Calculated properties

r²SCAN+rVV10//rev-vdW-DF2 run on Zn(C2H5)2 adsorbed on the Mo(110) surface precovered with 3.6 × 10^14 C2H5/cm², 1.12 nm² cell (remark: the same calculation in rev-vdW-DF2 missed its lab check on clean surfaces; the layer rearranges into a higher form than its reference, and a lower one may exist; an adsorbed state may be short-lived) finished: adsorption energy E_ads (negative = bound) = -1.74 eV
optB88-vdW//rev-vdW-DF2 run on atomic Cl adsorbed on Ru/Si-terminated CsCl-type RuSi(110) precovered with 2.1 tmm per nm², 0.97 nm² cell, tmm: trimethylenemethane (remark: the same calculation in rev-vdW-DF2 missed its lab check on clean surfaces) finished: adsorption energy E_ads (negative = bound) = -3.30 eV, adsorption energy penalty vs. the clean surface (positive = weaker binding) = -0.31 eV
r²SCAN+rVV10 run on Zr(NMe2)4 adsorbed on β-Si3N4(0001) with 6.0 OH and 6.0 NH per nm², coverage 0.67 per nm², intact (remark: not checked against measurements; the surface is metastable, as it has a lower form; at best metastable, as a reacted form is lower in r2SCAN+rVV10) finished: adsorption energy (negative if bound) = -1.08 eV
r²SCAN+rVV10 run on CHF3 on C-type (bixbyite) In2O3(111) after fluorination to 3.4 bridging F per square nanometre, coverage 0.56 per nm², intact (remark: not checked against measurements) finished: adsorption energy (negative if bound) = -0.59 eV
r²SCAN+rVV10//rev-vdW-DF2 run on SiH3N(CH3)2 adsorbed on Si-terminated MnP-type RhSi(011) (axes b < a < c) precovered with 7.6 Cl per nm², 1.58 nm² cell (remark: the same calculation in rev-vdW-DF2 missed its lab check on clean surfaces; the layer rearranges into a higher form than its reference, and a lower one may exist) finished: adsorption energy E_ads (negative = bound) = -1.14 eV
rev-vdW-DF2 run on RhF6 adsorbed on the Rh(111) surface precovered with 6.0 × 10^14 NH/cm², 1.01 nm² cell (remark: this method missed its lab check on clean surfaces; the layer rearranges into a higher form than its reference, and a lower one may exist) finished: adsorption energy E_ads (negative = bound) = -4.77 eV, adsorption energy penalty vs. the clean surface (positive = weaker binding) = -0.69 eV
rev-vdW-DF2 run on surface-bound Al(N(CH3)2)3 on NiAl(100) with aluminum termination (remark: this method missed its lab check) finished: adsorption energy E_ads (negative = bound) = -3.40 eV, E_f (vs. Al(s), CH4(g), NH3(g), H2(g)) = 1.57 eV
r²SCAN+rVV10 run on WCl5 on C-type (bixbyite) Y2O3(111) after fluorination to 3.1 bridging F per square nanometre, coverage 0.52 per nm², intact (remark: not checked against measurements) finished: adsorption energy (negative if bound) = -3.50 eV
r²SCAN+rVV10//rev-vdW-DF2 run on Al(CH3CH(CH2)CH3)2(acac) adsorbed on Al/Cu-terminated θ-CuAl2(101), acac: acetylacetonate (remark: the same calculation in rev-vdW-DF2 missed its lab check) finished: adsorption energy E_ads (negative = bound) = -1.32 eV, E_f (vs. Al(s), CH4(g), H2O(g), H2(g)) = 8.45 eV
rev-vdW-DF2//r²SCAN+rVV10 run on NF3 on GaN(0001) with 75% of top Ga sites capped by OH and 25% by H2O, coverage 0.95 per nm², intact (remark: not checked against measurements; the slab has an unscreened polarization field; the surface is metastable, as it has a lower form; at best metastable, as a reacted form is lower in r2SCAN+rVV10) finished: adsorption energy (negative if bound) = -0.16 eV
rev-vdW-DF2 run on SiH3N(CH3)2* on Co/Si-terminated CoSi(100) precovered with 8.5 Cl*/nm², 1.17 nm² cell (remark: this method missed its lab check on clean surfaces; the surface itself rearranges) finished: adsorption energy E_ads (negative = bound) = -0.42 eV
ωB97M-V//r²SCAN+rVV10 run on CO adsorbate on a bare m-WO3(001) slab, coverage 0.92 per nm², intact finished: adsorption energy (negative if bound) = -0.51 eV